Relaxed structures from a DFT study of an O vacancy holding one H in amorphous In-W oxide (In:W = 14:1)

They can include metastable forms and reference structures, such as a clean host or a free molecule. Learned potentials proposed many of the starting structures, and made any amorphous part.

A periodic cell (HIn56O95W4, charge +1), relaxed in HSE06:
156
Lattice="12.7954 0 0 0 12.7954 0 0 0 12.7954" pbc="T T T"
O 8.301 0.356 0.055
O 0.283 8.103 0.159
O 6.513 2.764 0.345
O 1.694 1.488 0.367
O 0.429 4.773 0.644
In 1.392 9.872 0.604
O 9.984 10.075 0.589
O 5.338 12.78 0.726
In 11.156 8.353 0.819
O 3.525 10.235 0.78
In 1.51 6.581 1.082
O 10.985 0.234 1.225
In 0.244 0.384 1.326
O 3.976 2.629 1.307
In 5.374 4.324 1.275
O 9.933 6.68 1.32
O 5.633 7.053 1.306
O 7.668 5.016 1.409
In 7.004 1.136 1.523
In 1.919 3.269 1.479
In 11.602 3.963 1.656
O 2.951 5.163 1.656
In 8.147 10.53 1.741
O 9.088 2.279 1.902
In 7.68 7.062 1.913
O 2.213 8.314 2.083
In 4.324 8.434 2.111
O 12.682 10.33 2.081
In 4.472 11.54 2.152
O 0.015 2.468 2.29
O 5.667 9.976 2.741
O 7.981 12.325 2.714
O 8.373 8.812 2.812
O 3.266 0.191 2.936
O 11.646 8.227 2.892
In 9.94 0.496 2.968
In 8.638 4.025 2.957
O 10.629 4.662 3.229
In 4.243 2.029 3.34
O 5.156 4.278 3.418
O 0.35 12.753 3.361
O 6.388 1.734 3.489
In 10.363 6.714 3.46
W 11.796 10 3.596
O 10.57 11.255 3.57
O 2.434 3.178 3.652
In 3.118 5.258 3.706
O 8.378 6.421 4.03
O 1.203 6.488 3.995
O 3.885 7.259 3.996
O 3.179 10.203 3.973
In 12.763 1.862 4.337
In 2.024 8.425 4.288
In 2.002 12.017 4.334
O 10.722 1.626 4.548
O 0.39 10.143 4.702
O 5.315 12.246 4.827
In 7.339 12.672 4.83
In 8.118 8.707 4.907
O 10.456 9.019 4.932
In 5.223 10.102 4.873
H 9.094 0.098 4.984
O 8.433 3.689 4.959
O 6.132 8.227 5.137
In 6.369 3.134 5.19
O 0.234 3.645 5.47
O 10.856 6.35 5.491
O 1.533 1.079 5.569
O 4.398 2.215 5.554
In 0.095 5.765 5.556
In 5.121 6.525 5.566
O 7.334 10.589 5.611
In 2.393 3.069 5.83
O 3.127 5.066 5.833
In 8.986 5.427 6.087
O 6.21 4.905 6.237
O 12.619 7.968 6.25
O 7.501 1.583 6.33
In 9.657 2.135 6.277
O 2.761 11.802 6.303
In 4.429 0.361 6.515
O 2.282 8.894 6.525
O 8.924 7.737 6.612
W 10.937 8.24 6.622
O 4.643 10.301 6.933
O 10.339 3.974 7.081
O 12.001 1.376 7.49
O 0.608 5.474 7.53
O 10.902 9.767 7.508
W 2.833 10.266 7.47
In 1.213 0.566 7.637
In 12.418 3.555 7.626
O 4.576 6.67 7.553
In 6.768 10.741 7.7
O 1.657 2.864 7.787
In 2.646 5.68 7.836
O 5.853 12.645 7.927
O 8.199 5.41 8.053
O 10.84 7.085 8.178
O 3.366 0.848 8.324
O 8.445 11.825 8.278
In 5.89 4.912 8.351
O 1.476 11.252 8.362
In 7.531 1.095 8.466
O 9.44 1.9 8.539
O 6.605 8.886 8.474
In 8.008 7.398 8.63
O 6.679 3.144 9.03
O 3.834 4.363 9.082
In 4.794 8.005 9.141
O 3.43 9.677 9.065
In 10.027 10.811 9.106
In 9.403 3.978 9.201
In 11.453 1.191 9.524
O 2.731 6.918 9.511
In 2.587 2.485 9.622
O 11.593 3.427 9.646
O 9.361 8.62 9.67
In 4.733 0.154 9.805
O 0.907 0.945 9.763
O 6.311 6.48 9.784
O 12.349 8.594 9.824
W 11.076 7.347 10.027
O 11.646 11.791 10.007
O 9.907 5.804 10.341
O 6.745 0.876 10.433
O 5.615 11.172 10.47
O 12.489 6.258 10.63
In 1.058 11.759 10.559
In 1.352 7.869 10.773
O 4.259 2.021 10.905
O 1.733 3.845 10.984
In 3.265 5.274 10.956
O 9.15 11.093 11.003
In 6.312 2.923 11.083
O 8.441 3.649 11.233
O 4.787 8.401 11.194
O 3.155 12.275 11.221
In 12.525 4.287 11.32
O 1.873 9.83 11.299
O 10.758 1.12 11.446
In 4.005 10.289 11.469
In 7.228 11.942 11.554
O 10.505 7.936 11.694
In 8.717 9.131 11.728
In 5.895 6.884 11.927
O 5.12 4.914 11.988
O 2.519 6.776 12.122
In 10.776 11.922 12.205
In 9.121 5.448 12.347
O 7.894 7.219 12.38
In 9.361 2.158 12.499
O 10.716 3.964 12.61
O 0.237 11.642 12.577
In 3.667 1.043 12.687
O 7.185 10.155 12.765
